| formula | space group | case | theory | result |
|---|---|---|---|---|
| Ca₂Y₂TeSe₃ | I4/mmm | - | r2SCAN | width of the transparency window above the lowest plasmon 0.00 eV; width of the energy window where the principal components of Re ε differ in sign 0.00 eV; metric chroma (C*) 32; CIE L* 31; colour coordinate a* 28; colour coordinate b* -14 |
| Ca₂ThN₂ | R3̄m | - | r2SCAN+rVV10 | difference in reflectivity between polarization directions at a wavelength of 1064 nm 36 points |
| TiRe₄N₃ | P6̄m2 | - | r2SCAN | bulk modulus B0 388 GPa |
| Li3MgPd2H12 | P-4m2 | - | r2SCAN | modulus of rigidity 29 GPa; Young's modulus E 71 GPa |
| Ti₇Si₄N₁₃ | R3̄m | - | r2SCAN, from the optical spectrum | ωp,intra 3.74 eV |
| ordered InAs₀.₅P₀.₅ | I4̄2d | temperature: 600 | r2SCAN | highest principal lattice thermal conductivity (LTC) at 600 K from an r2SCAN phonon BTE calculation 14.99 W m-1 K-1; lattice contribution to the thermal conductivity at 600 K (directional average, single isotope per element, r2SCAN + BTE) 14.97 W m-1 K-1; proportion of heat-carrying phonon scattering due to four-phonon interactions in an r2SCAN BTE calculation at 600 K 41.7 %; Λ50 at 600 K (phonon BTE, r2SCAN) 437.9 nm; κph,a (600 K, r2SCAN BTE) 14.94 W m-1 K-1; phonon thermal conductivity along b at 600 K from r²SCAN Boltzmann transport calculations 14.94 W m-1 K-1 |
| Sc₃B₅C | P6̄2m | - | r2SCAN | formation enthalpy -0.85 eV per atom |
| NaRhGeO4 | P21/m | temperature: 300 | r2SCAN | lattice thermal conductivity along [001] at 300 K obtained by solving the BTE with r2SCAN force constants 3.65 W m-1 K-1 |
| ordered Mg₂.₅Zn₀.₅Ga (001) | I4/mcm | - | r2SCAN | work function Φ 3.73 eV |
| Cs₂KBi | P6₃/mmc | - | HSE06+D3 | theoretical smallest direct gap 0.73 eV; ρ_calc 4.38 g/cc; decomposition energy (negative if stable) 29 meV atom⁻¹ |
| NiPtO₃ | C2/m | - | r2SCAN+U | modulus of rigidity 58 GPa; Young's modulus E 151 GPa |
| η-AuSn₄ | Ccce | - | r2SCAN | transport spin polarization (negative if minority spins dominate) 0.00 %; minimum directional plasma frequency 5.37 eV; highest Drude plasma frequency along any direction 5.66 eV; ρλ figure of merit 14.6 10⁻¹⁶ Ω m²; ρλ figure of merit along the optimum axis 13.2 10⁻¹⁶ Ω m²; resistivity times electron mean free path along the axis where the product is largest 15.6 10⁻¹⁶ Ω m² |